the gas-phase dissociative electron attachment e⁻ + Co(CO)(NO)(SMe2) → Co(CO)(NO)⁻ + Me2S was studied in PBE0-D3(BJ)//ωB97X-D3(BJ) (remark: not checked against measurements), where its thermochemical threshold energy at 0 K equals -0.27 eV.

Within B2GP-PLYP-D3(BJ)//ωB97X-D3(BJ), the gas-phase dissociative ionization e⁻ + Ge(allyl)Cl3 → Ge(allyl)Cl2 + Cl⁺ + 2 e⁻ (remark: not checked against measurements) is found to have a thermochemical threshold energy at 0 K of 16.83 eV.

Within B2GP-PLYP-D3(BJ)//ωB97X-D3(BJ), the gas-phase dissociative electron attachment e⁻ + SiOCl → SiCl + O⁻ (remark: not checked against measurements) is found to have a thermochemical threshold energy at 0 K of 4.22 eV.

the gas-phase ion-pair formation e⁻ + La(iPr-fmd)2 → La(iPr-fmd)⁺ (rearranged) + iPr-fmd⁻ + e⁻ (iPr-fmd: N,N'-diisopropylformamidinato) was studied in PBE0-D3(BJ)//ωB97X-D3(BJ) (remark: not checked against measurements), where its thermochemical threshold energy at 0 K equals 7.28 eV.

the gas-phase ion-pair formation e⁻ + TeH(NMe2) → Te(NMe2)⁺ + H⁻ + e⁻ was studied in PBE0-D3(BJ)//ωB97X-D3(BJ) (remark: not checked against measurements), where its thermochemical threshold energy at 0 K equals 9.32 eV.

the gas-phase dissociative electron attachment e⁻ + AuMe2 → AuMe + CH3⁻ was studied in PBE0-D3(BJ)//ωB97X-D3(BJ) (remark: not checked against measurements), where its thermochemical threshold energy at 0 K equals 1.20 eV.

Cl-atom loss on electron ionization of gaseous GaCl(OH) (products: Ga(OH)⁺ + Cl + 2 e⁻) was studied in PBE0-D3(BJ)//ωB97X-D3(BJ) (remark: not checked against measurements), where its thermochemical threshold energy at 0 K equals 11.72 eV.

the gas-phase ion-pair formation e⁻ + tBuSH → StBu⁺ (rearranged) + H⁻ + e⁻ (parent molecule: tert-butanethiol) was studied in CCSD(T)//ωB97X-D3(BJ) (remark: not checked against measurements), where its thermochemical threshold energy at 0 K equals 9.46 eV.

Within r2SCAN-D4//ωB97X-D3(BJ), the gas-phase dissociative electron attachment e⁻ + InCl2(OPh) → InCl2 + OPh⁻ (remark: not checked against measurements) is found to have a thermochemical threshold energy at 0 K of -0.14 eV.

the gas-phase dissociative electron attachment e⁻ + TiCl3(OPh) → TiCl3⁻ + OPh was studied in B2GP-PLYP-D3(BJ)//ωB97X-D3(BJ) (remark: not checked against measurements; spin-contaminated), where its thermochemical threshold energy at 0 K equals 1.70 eV.

Within PBE0-D3(BJ)//ωB97X-D3(BJ), the gas-phase dissociative ionization e⁻ + WO2(OiPr)2 → WO(OiPr)2 + O⁺ + 2 e⁻ (remark: not checked against measurements) is found to have a thermochemical threshold energy at 0 K of 20.79 eV.

the Br⁻ + HfBr2⁺ ion-pair channel of gas-phase HfBr3 under electron impact was studied in ωB97M-V//ωB97X-D3(BJ) (remark: not checked against measurements), where its thermochemical threshold energy at 0 K equals 8.62 eV.